Simulation summary

| Formula | Space group | System | Functional | Remark | Result |
|---|---|---|---|---|---|
| Mo | Im-3m | tensile axis ∥ [211], all other σ<sub>ij</sub> = 0 | r2SCAN meta-GGA | - | elastic strain energy per atom under a tensile strain of 15% 220.3 meV/atom; elastic strain energy per atom under a tensile strain of 17.5% 279.5 meV/atom; elastic strain energy per atom under a tensile strain of 20% 340.7 meV/atom; elastic strain energy per atom under a tensile strain of 21.2% 371.2 meV/atom; elastic strain energy per atom under a tensile strain of 22.5% 399.9 meV/atom |
| TiN | Fm-3m | uniaxial deformation normal to the (111) planes, Poisson effect suppressed | r2SCAN meta-GGA | - | elastic strain energy per atom under a tensile strain of 1.2% 2.4 meV/atom; elastic strain energy per atom under a tensile strain of 3% 14.1 meV/atom; elastic strain energy per atom under a tensile strain of 6% 53.8 meV/atom; elastic strain energy per atom under a tensile strain of 9% 116.2 meV/atom; elastic strain energy per atom under a tensile strain of 12% 198.9 meV/atom |
| GaN | P6<sub>3</sub>mc | ordered Be-for-Ga substitution (1 per 8 Ga sites), wurtzite phase, neutral Ga<sub>7</sub>BeN<sub>8</sub> cell with P3m1 symmetry, under uniaxial tensile stress in the [0001] direction | r2SCAN meta-GGA | - | elastic strain energy per atom under a tensile strain of 1% 1.1 meV/atom; elastic strain energy per atom under a tensile strain of 2.5% 6.9 meV/atom; elastic strain energy per atom under a tensile strain of 5% 27.5 meV/atom; elastic strain energy per atom under a tensile strain of 7.5% 60.7 meV/atom; elastic strain energy per atom under a tensile strain of 8.8% 81.0 meV/atom; elastic strain energy per atom under a tensile strain of 9.4% 91.8 meV/atom |
| SiC | P63mc | 4H polytype, in compression along [0001], other stresses relaxed | r2SCAN meta-GGA | past the first instability in r2SCAN | strain energy at 24% compressive strain 1067.2 meV/atom; strain energy at 26% compressive strain 1216.1 meV/atom; strain energy at 28% compressive strain 1369.5 meV/atom; strain energy at 30% compressive strain 1525.7 meV/atom |
| GaAs | F-43m | tensile axis ∥ [110], all other σ<sub>ij</sub> = 0 | r2SCAN meta-GGA | - | elastic strain energy per atom under a tensile strain of 15% 140.8 meV/atom; elastic strain energy per atom under a tensile strain of 17.5% 180.8 meV/atom; elastic strain energy per atom under a tensile strain of 20% 222.8 meV/atom; elastic strain energy per atom under a tensile strain of 22.5% 265.8 meV/atom; elastic strain energy per atom under a tensile strain of 25% 308.2 meV/atom; elastic strain energy per atom under a tensile strain of 27.5% 350.1 meV/atom |
| BN | F-43m | in tension along [110], other stresses relaxed | r2SCAN meta-GGA | past the first instability in r2SCAN | elastic strain energy per atom under a tensile strain of 15% 264.1 meV/atom; elastic strain energy per atom under a tensile strain of 17.5% 337.2 meV/atom; elastic strain energy per atom under a tensile strain of 20% 412.5 meV/atom; elastic strain energy per atom under a tensile strain of 22.5% 488.5 meV/atom; elastic strain energy per atom under a tensile strain of 25% 563.4 meV/atom; elastic strain energy per atom under a tensile strain of 27.5% 635.8 meV/atom |
| Al<sub>2</sub>O<sub>3</sub> | R-3c | corundum lattice, compressive loading in the [10-10] direction, remaining stresses relaxed to zero | r2SCAN meta-GGA | - | strain energy at 0.8% compressive strain 0.8 meV/atom; strain energy at 2% compressive strain 4.8 meV/atom; strain energy at 4% compressive strain 19.9 meV/atom; strain energy at 6% compressive strain 46.5 meV/atom; strain energy at 8% compressive strain 85.8 meV/atom; strain energy at 10% compressive strain 139.0 meV/atom |
| Ru | P63/mmc | in biaxial tension in (0001), equal strains in the plane, free along its normal | r2SCAN meta-GGA | - | energy relative to the unstrained crystal at 0.8% in-plane biaxial strain 3.5 meV/atom; energy relative to the unstrained crystal at 2% in-plane biaxial strain 21.5 meV/atom; energy relative to the unstrained crystal at 4% in-plane biaxial strain 80.6 meV/atom; energy relative to the unstrained crystal at 6% in-plane biaxial strain 168.3 meV/atom; energy relative to the unstrained crystal at 8% in-plane biaxial strain 276.0 meV/atom; energy relative to the unstrained crystal at 10% in-plane biaxial strain 396.2 meV/atom |
| Fe | Im-3m | sheared along [100] on (001), cell otherwise free to relax | DFT (PBEsol) | - | deformation energy (18.4% strain in shear) 143.2 meV/atom; deformation energy (18.8% strain in shear) 149.5 meV/atom; deformation energy (19.2% strain in shear) 156.1 meV/atom |
| Al | Fm-3m | [110] compression with full transverse and shear relaxation | r2SCAN meta-GGA | - | strain energy at 0.8% compressive strain 0.4 meV/atom; strain energy at 2% compressive strain 2.5 meV/atom; strain energy at 4% compressive strain 10.9 meV/atom; strain energy at 6% compressive strain 26.9 meV/atom; strain energy at 8% compressive strain 52.8 meV/atom; strain energy at 10% compressive strain 91.6 meV/atom |
| Si | Fd-3m | [100] compression with full transverse and shear relaxation | r2SCAN meta-GGA | - | strain energy at 24% compressive strain 334.1 meV/atom; strain energy at 26% compressive strain 373.6 meV/atom |
| NiAl | Pm-3m | sheared along [-1-11] on (112), cell otherwise free to relax | r2SCAN meta-GGA | - | deformation energy (1.4% strain in shear) 0.4 meV/atom; deformation energy (3.5% strain in shear) 2.2 meV/atom; deformation energy (7% strain in shear) 8.1 meV/atom; deformation energy (10.5% strain in shear) 17.0 meV/atom; deformation energy (14% strain in shear) 28.2 meV/atom; deformation energy (17.5% strain in shear) 41.3 meV/atom |
| SrTiO3 | Pm-3m | cubic perovskite structure, in tension along [111], other stresses relaxed | r2SCAN meta-GGA | in r2SCAN the structure is unstable, or nearly so, even before it's strained; run without spin, though a magnetic state lies lower at the highest stress | elastic strain energy per atom under a tensile strain of 30% 679.8 meV/atom; elastic strain energy per atom under a tensile strain of 32.5% 773.8 meV/atom; elastic strain energy per atom under a tensile strain of 35% 870.4 meV/atom; elastic strain energy per atom under a tensile strain of 37.5% 969.3 meV/atom; elastic strain energy per atom under a tensile strain of 40% 1069.8 meV/atom; elastic strain energy per atom under a tensile strain of 42.5% 1171.2 meV/atom |
| C | Fd-3m | sheared along [11-2] on (111), cell otherwise free to relax | r2SCAN meta-GGA | - | deformation energy (1.4% strain in shear) 1.8 meV/atom; deformation energy (3.5% strain in shear) 11.1 meV/atom; deformation energy (7% strain in shear) 43.4 meV/atom; deformation energy (10.5% strain in shear) 95.2 meV/atom; deformation energy (14% strain in shear) 164.7 meV/atom; deformation energy (17.5% strain in shear) 249.6 meV/atom |
| Ga<sub>2</sub>O<sub>3</sub> | C2/m | β-Ga2O3 type, a > c > b, monoclinic angle 104°, [001] tension, other stress components relaxed | r2SCAN meta-GGA | - | elastic strain energy per atom under a tensile strain of 8.1% 44.6 meV/atom; elastic strain energy per atom under a tensile strain of 8.4% 47.3 meV/atom; elastic strain energy per atom under a tensile strain of 8.8% 49.9 meV/atom; elastic strain energy per atom under a tensile strain of 10% 57.4 meV/atom |
| Ge | Fd-3m | (100) equi-biaxial tensile straining with free Poisson relaxation perpendicular to the plane | r2SCAN meta-GGA | - | energy relative to the unstrained crystal at 0.8% in-plane biaxial strain 1.3 meV/atom; energy relative to the unstrained crystal at 2% in-plane biaxial strain 7.6 meV/atom; energy relative to the unstrained crystal at 4% in-plane biaxial strain 28.9 meV/atom; energy relative to the unstrained crystal at 6% in-plane biaxial strain 61.4 meV/atom; energy relative to the unstrained crystal at 8% in-plane biaxial strain 103.2 meV/atom; energy relative to the unstrained crystal at 10% in-plane biaxial strain 152.5 meV/atom |
| RuAl | Pm-3m | in shear on (112) along [11-1], other stresses relaxed | r2SCAN meta-GGA | run without spin, though a magnetic state lies lower at the highest stress | deformation energy (1.4% strain in shear) 0.8 meV/atom; deformation energy (3.5% strain in shear) 5.2 meV/atom; deformation energy (7% strain in shear) 21.3 meV/atom; deformation energy (10.5% strain in shear) 48.6 meV/atom; deformation energy (14% strain in shear) 87.1 meV/atom; deformation energy (17.5% strain in shear) 135.6 meV/atom |
| W | Im-3m | (110) equi-biaxial tensile straining with free Poisson relaxation perpendicular to the plane | r2SCAN meta-GGA | - | energy relative to the unstrained crystal at 0.8% in-plane biaxial strain 3.6 meV/atom; energy relative to the unstrained crystal at 2% in-plane biaxial strain 21.5 meV/atom; energy relative to the unstrained crystal at 4% in-plane biaxial strain 79.7 meV/atom; energy relative to the unstrained crystal at 6% in-plane biaxial strain 166.5 meV/atom; energy relative to the unstrained crystal at 8% in-plane biaxial strain 273.4 meV/atom |
| AlN | P6<sub>3</sub>mc | ordered Sn-for-Al substitution (1 per 8 Al sites), wurtzite phase, neutral Al<sub>7</sub>SnN<sub>8</sub> cell with P3m1 symmetry, sheared on the (10-10) plane in the [-12-10] direction, all other stresses relaxed to zero | r2SCAN meta-GGA | run without spin, though a magnetic state lies lower at the highest stress | deformation energy (1.4% strain in shear) 0.0 meV/atom; deformation energy (2.4% strain in shear) 0.9 meV/atom; deformation energy (3.5% strain in shear) 2.5 meV/atom; deformation energy (7% strain in shear) 13.7 meV/atom; deformation energy (10.5% strain in shear) 33.6 meV/atom; deformation energy (14% strain in shear) 61.6 meV/atom |
| SiO<sub>2</sub> | P3<sub>1</sub>21 | trigonal α-quartz lattice, 1D strain along the (11-20) plane normal, transverse lattice vectors frozen | r2SCAN meta-GGA | - | elastic strain energy per atom under a tensile strain of 34.5% 619.5 meV/atom; elastic strain energy per atom under a tensile strain of 36% 645.8 meV/atom |
| ZrN | Fm-3m | sheared along [110] on (001), cell otherwise free to relax | r2SCAN meta-GGA | - | deformation energy (21% strain in shear) 216.9 meV/atom; deformation energy (24.5% strain in shear) 290.6 meV/atom; deformation energy (28% strain in shear) 369.3 meV/atom; deformation energy (31.5% strain in shear) 448.5 meV/atom; deformation energy (35% strain in shear) 523.6 meV/atom |
| PtAl<sub>2</sub> | Fm-3m | C1 (fluorite) structure, fully relaxed tensile deformation in the [111] direction | r2SCAN meta-GGA | past the first instability in r2SCAN | elastic strain energy per atom under a tensile strain of 32.5% 393.1 meV/atom; elastic strain energy per atom under a tensile strain of 35% 434.0 meV/atom; elastic strain energy per atom under a tensile strain of 37.5% 473.6 meV/atom |
| InP | F-43m | (100) equi-biaxial tensile straining with free Poisson relaxation perpendicular to the plane | r2SCAN meta-GGA | - | energy relative to the unstrained crystal at 12% in-plane biaxial strain 166.0 meV/atom; energy relative to the unstrained crystal at 14% in-plane biaxial strain 216.9 meV/atom; energy relative to the unstrained crystal at 16% in-plane biaxial strain 272.4 meV/atom; energy relative to the unstrained crystal at 18% in-plane biaxial strain 331.5 meV/atom; energy relative to the unstrained crystal at 20% in-plane biaxial strain 392.8 meV/atom; energy relative to the unstrained crystal at 22% in-plane biaxial strain 455.0 meV/atom |
| CoSi<sub>2</sub> | Fm-3m | CaF2 prototype, biaxial strain ε<sub>xx</sub> = ε<sub>yy</sub> > 0 with σ<sub>zz</sub> = 0, z normal to (110) | r2SCAN meta-GGA | - | energy relative to the unstrained crystal at 0.8% in-plane biaxial strain 1.5 meV/atom; energy relative to the unstrained crystal at 2% in-plane biaxial strain 9.2 meV/atom; energy relative to the unstrained crystal at 4% in-plane biaxial strain 32.8 meV/atom |
| Ir | Fm-3m | tensile axis ∥ [221], all other σ<sub>ij</sub> = 0 | r2SCAN meta-GGA | past the first instability in r2SCAN | elastic strain energy per atom under a tensile strain of 7.5% 123.4 meV/atom; elastic strain energy per atom under a tensile strain of 8.8% 159.4 meV/atom; elastic strain energy per atom under a tensile strain of 10% 196.6 meV/atom; elastic strain energy per atom under a tensile strain of 11.2% 233.7 meV/atom; elastic strain energy per atom under a tensile strain of 12.5% 268.9 meV/atom |
| LiNbO<sub>3</sub> | R3c | structure type LiNbO<sub>3</sub>, compressive load ∥ [2-1-10], other σ<sub>ij</sub> = 0 | r2SCAN meta-GGA | - | strain energy at 12% compressive strain 90.0 meV/atom; strain energy at 14% compressive strain 119.8 meV/atom; strain energy at 16% compressive strain 150.6 meV/atom |
| AlAs | F-43m | sheared along [1-10] on (111), cell otherwise free to relax | r2SCAN meta-GGA | - | deformation energy (1.4% strain in shear) 0.5 meV/atom; deformation energy (3.5% strain in shear) 3.2 meV/atom; deformation energy (7% strain in shear) 12.6 meV/atom; deformation energy (10.5% strain in shear) 28.0 meV/atom; deformation energy (14% strain in shear) 48.9 meV/atom; deformation energy (17.5% strain in shear) 74.8 meV/atom |
| Rh | Fm-3m | tensile axis ∥ [210], all other σ<sub>ij</sub> = 0 | r2SCAN meta-GGA | - | elastic strain energy per atom under a tensile strain of 11.2% 138.9 meV/atom; elastic strain energy per atom under a tensile strain of 12.5% 160.1 meV/atom |
| Ta | Im-3m | in biaxial tension in (111), equal strains in the plane, free along its normal | r2SCAN meta-GGA | past the first instability in r2SCAN | energy relative to the unstrained crystal at 20% in-plane biaxial strain 916.7 meV/atom; energy relative to the unstrained crystal at 22% in-plane biaxial strain 1084.2 meV/atom; energy relative to the unstrained crystal at 24% in-plane biaxial strain 1256.7 meV/atom; energy relative to the unstrained crystal at 26% in-plane biaxial strain 1432.3 meV/atom; energy relative to the unstrained crystal at 28% in-plane biaxial strain 1609.5 meV/atom; energy relative to the unstrained crystal at 30% in-plane biaxial strain 1786.6 meV/atom |
| WSi<sub>2</sub> | I4/mmm | C11b-type, [001] compression, transverse and shear stresses relaxed | r2SCAN meta-GGA | past the first instability in r2SCAN | strain energy at 18% compressive strain 1225.7 meV/atom; strain energy at 20% compressive strain 1576.6 meV/atom; strain energy at 22% compressive strain 2004.4 meV/atom; strain energy at 24% compressive strain 2521.4 meV/atom; strain energy at 26% compressive strain 3146.1 meV/atom; strain energy at 28% compressive strain 3894.3 meV/atom |
| BAs | F-43m | tensile axis ∥ [100], all other σ<sub>ij</sub> = 0 | r2SCAN meta-GGA | - | elastic strain energy per atom under a tensile strain of 30% 818.3 meV/atom; elastic strain energy per atom under a tensile strain of 32.5% 928.4 meV/atom; elastic strain energy per atom under a tensile strain of 35% 1038.0 meV/atom; elastic strain energy per atom under a tensile strain of 37.5% 1145.5 meV/atom |